First-principles data

Calculations on TiO2 [P42/nmc] (at 4 GPa) with PBEsol yield a relative change in volume ΔV/V0 of -2.373 %.